DFT results

| Crystal | Case | Theory | Remark | Result |
|---|---|---|---|---|
| amorphous Si3N4 surface with 4.3 NH2 nm⁻² and 4.3 NH nm⁻² | reaction N-H* + HfCp(OMe)3 → N-Hf(C5H5)(OMe)2* + MeOH (HfCp(OMe)3 = (cyclopentadienyl)trimethoxohafnium) at a full inhibitor layer of acetic acid (bound by AcOH + NH2* → C2H3O2* + NH3; 4.3 per nm²), 1.16 nm² supercell, gas pressure 10 Pa | transition-state theory on HSE06-D3(BJ)//r2SCAN+rVV10 | not checked against measurements; its edge-sharing tetrahedra may be unusually reactive; one patch of a glass that a learned potential made; the slab has a lower form; with estimated vibrations | Arrhenius activation energy of the reaction from the adsorbed state (250 °C) 1.48 eV; log10 of the rate constant of the reaction from the adsorbed state in s⁻¹ (250 °C) -1.2; log10 of the reverse rate constant in s⁻¹ (250 °C) 10.0; log10 of the reaction probability per collision (250 °C) -18.8 |
| Ru (0001), bare | reaction HfCp2Cl2 → Hf(C5H5)2Cl* + Cl* (HfCp2Cl2 = dichlorobis(cyclopentadienyl)hafnium) at a full inhibitor layer of bis(dimethylamino)dimethylsilane (bound by SiMe2(NMe2)2 → SiC6H17N2* + ½ H2; 1.9 per nm²), less one molecule per cell,, 1.57 nm² supercell, gas pressure 10 Pa | transition-state theory on rev-vdW-DF2//r2SCAN+rVV10 | not checked against measurements; from a constrained structure, not a true saddle; with estimated vibrations | Arrhenius activation energy of the reaction from the adsorbed state (250 °C) 0.77 eV; log10 of the rate constant of the reaction from the adsorbed state in s⁻¹ (250 °C) 5.7; log10 of the reverse rate constant in s⁻¹ (250 °C) 8.7; log10 of the forward rate per site in s⁻¹, ignoring the reverse reaction (250 °C) 1.1 |
| methylated a-SiO2 slab modeling SiOCH, bearing 2.8 Si-CH3 groups and 1.4 OH groups per nm² | reaction OH* + BuNH2 → C4H10N* + H2O (BuNH2 = butylamine), 1.45 nm² supercell, gas pressure 10 Pa | transition-state theory on ωB97M-V//r2SCAN+rVV10 | r2SCAN+rVV10 missed its lab check on sticking probabilities; one patch of a glass that a learned potential made; the slab may have a lower form | Arrhenius activation energy of the reaction from the adsorbed state (250 °C) 1.49 eV; log10 of the rate constant of the reaction from the adsorbed state in s⁻¹ (250 °C) -1.9; log10 of the reverse rate constant in s⁻¹ (250 °C) 3.6; log10 of the reaction probability per collision (250 °C) -10.8 |
| W (110), bare | reaction Mo(cht)(CO)3 → C10H7MoO3* + H* (by C-H scission; Mo(cht)(CO)3 = tricarbonyl(cycloheptatriene)molybdenum) at a full inhibitor layer of bis(dimethylamino)dimethylsilane (bound by SiMe2(NMe2)2 → SiC4H12N* + C2H6N*; 1.3 per nm²), 1.48 nm² supercell, gas pressure 10 Pa | transition-state theory on optB88-vdW//r2SCAN+rVV10 | not checked against measurements; from a constrained structure, not a true saddle; the inhibitors move aside, over an unknown barrier; the top may be a constrained point on the way into the layer; with estimated vibrations | Arrhenius activation energy of the reaction from the adsorbed state (250 °C) 1.36 eV; log10 of the rate constant of the reaction from the adsorbed state in s⁻¹ (250 °C) -4.2; log10 of the reverse rate constant in s⁻¹ (250 °C) -1.6; log10 of the reaction probability per collision (250 °C) -16.2 |